Computed values

According to r²SCAN, Cr4Mo3 (space group C2/m) (+0.75% (001) biaxial strain) has a unit cell dimension a of 9.015 Å, a length of lattice vector b of 4.239 Å, a c-axis length of 4.933 Å, a mass per unit volume of 8.781 g/cm3, a mean distance to the closest neighbouring atom of 2.554 Å and a shortest Mo–X distance (X in the first shell) of 2.578 Å.
At the GGA-PBEsol level, Nb2Mo5 (space group C2/m) shows a softest optical mode frequency at q = 0 (negative if unstable) of 133.5 cm^-1.
At the HSE level, BaC4O4 (space group I41/amd) shows an E_f of -1.23 eV atom⁻¹.
According to HSE06+D3, C2F4 (space group P21/c) (at 6 GPa) has a calculated direct band gap of 6.990 eV.
At the GGA-PBEsol level, Cu7Ag2 (space group P-31m) (shear strain of +3% between the [0001] and [1-100] directions) shows an elastic strain energy of 1.872 meV/atom and a shear stress of 1.498 GPa.
At the PET-OMat-S (machine-learned potential) level, USbBi (space group P4/nmm) ((001) in-plane biaxial strain of +3.6%, no out-of-plane cell relaxation) shows an elastic strain energy of 36.07 meV/atom and an average in-plane normal stress (+ tensile, − compressive) of 5.145 GPa.
At the r²SCAN level, BaNb2O6 (space group Pmma) (+1.6% (010) biaxial strain) (remark: doubtful) shows a hole effective mass (harmonic mean over directions) of 2.238 m₀.
At the GGA-PBEsol level, Pt2NiSi3 (space group R3m) ((11-20) in-plane biaxial strain of -3%, no out-of-plane cell relaxation) shows a near-Fermi-level density of states (DOS, window half-width ≈ 0.2 eV) of 0.393 states/eV per atom, an elastic strain energy of 34.89 meV/atom and an average in-plane normal stress (+ tensile, − compressive) of -13.23 GPa.
At the PET-OMAD-S+D3(BJ) (machine-learned potential) level, Ag2I4BrCl (space group Pm) shows a mean atomic volume of 30.5 Å³ per atom.
At the r²SCAN level, Cs4CdSc2Cl12 (space group R-3m) (shear strain of +1.12% between the [11-20] and [1-100] directions) shows an elastic strain energy of 0.154 meV/atom and a shear stress of 0.145 GPa.
According to r²SCAN, CsCl-type CoSi ((001) in-plane biaxial strain of -4.5%, no out-of-plane cell relaxation) has a calculated energy band gap of 0.00 eV.
At the SCAN+rVV10 level, Ge2S2TeSe (space group Pmc21) (remark: doubtful: it includes the strain energy of another functional's geometry) shows an E_f of -0.13 eV atom⁻¹.
According to r²SCAN, BeHg3Se2Te2 (space group Cmm2) has a mean atomic volume of 28.9 Å³ per atom.
At the MACE-MPA-0 (machine-learned potential) level, W3MoCu2Co10 (space group P4/mmm) (2.5 GPa) shows a mean atomic volume of 11.7 Å³ per atom.
According to r²SCAN+D3(BJ), C5H5NO (space group P41212) (4 GPa) (remark: doubtful) has an electron effective mass of 2.27 m₀.
At the SCAN0 level, MgAl2Se2S2 (space group P-4) shows a calculated energy band gap of 4.93 eV.